Calculations on aluminum-site gallium next to nitrogen-site oxygen in wurtzite aluminum nitride (charge 0, spin 1/2, about Cs symmetry, nucleus: Al with 4 N at 1.87 to 1.90 Å, 3.09 Å from the atom with the most spin, mean of 2 alike) with PBEsol on HSE06 geometries (remark: this charge is never the stable one) yield a ²⁷Al nuclear quadrupole coupling constant (NQCC) of 1.92 MHz and a net spin within the atom's Voronoi cell of 0.010 electrons.

Calculations on aluminum-site yttrium next to aluminum-site yttrium in alpha-alumina (charge +2, spin 1, about C1 symmetry, nucleus: Al with 6 O at 1.83 to 1.98 Å, 1.87 Å from the atom with the most spin) with r2SCAN on HSE06 geometries yield a ²⁷Al nuclear quadrupole coupling constant (NQCC) of -2.12 MHz and a net spin within the atom's Voronoi cell of -0.006 electrons.

Calculations on lanthanum-site aluminum next to lanthanum-site aluminum in A-lanthanum oxide (charge +1, spin 1/2, about C1 symmetry, nucleus: Al with 4 O at 1.77 to 1.85 Å and 1 Al at 2.65 Å, part of the defect, 3.35 Å from the atom with the most spin) with r2SCAN on HSE06 geometries yield a ²⁷Al nuclear quadrupole coupling constant (NQCC) of 11.1 MHz and a net spin within the atom's Voronoi cell of -0.003 electrons.

With PBEsol on HSE06 geometries, we obtain for silicon-site aluminum next to interstitial lithium in low quartz (silica) (charge +1, spin 1/2, about C1 symmetry, nucleus: Al with 4 O at 1.67 to 1.82 Å and 1 Li at 2.58 Å, part of the defect, 1.82 Å from the atom with the most spin) (remark: HSE06, which gave the structure, may spread the hole too far) a ²⁷Al nuclear quadrupole coupling constant (NQCC) of -11.0 MHz and a net spin within the atom's Voronoi cell of -0.005 electrons.

With HSE06, we obtain for Al on Si's site next to P on Si's site in ZrSiO4 (I41/amd) (charge +1, spin 1/2, about Cs symmetry, nucleus: Al with 4 O at 1.71 to 1.81 Å, part of the defect, 1.81 Å from the atom with the most spin) (remark: the sign means little, as η is near 1) a ²⁷Al nuclear quadrupole coupling constant (NQCC) of -12.9 MHz and an asymmetry parameter η of 1.

With HSE06, we obtain for hafnium-site aluminum next to hafnium-site niobium in monoclinic hafnium oxide (charge +1, spin 1/2, about C1 symmetry, nucleus: Al with 6 O at 1.84 to 2.09 Å, part of the defect, 2.07 Å from the atom with the most spin) (remark: a lower, rearranged state exists; the sign means little, as η is near 1) a ²⁷Al nuclear quadrupole coupling constant (NQCC) of -6.15 MHz and an asymmetry parameter η of 0.93.

Calculations on silicon-site aluminum next to silicon-site aluminum in sinoite (disilicon dinitride oxide) (charge +1, spin 3/2, about C1 symmetry, nucleus: Al with 1 O at 1.67 Å and 3 N at 1.79 to 1.89 Å, part of the defect, 1.88 Å from the atom with the most spin) with PBEsol on HSE06 geometries (remark: not a gapped ground state in this method) yield a ²⁷Al nuclear quadrupole coupling constant (NQCC) of -8.93 MHz and a net spin within the atom's Voronoi cell of 0.000 electrons.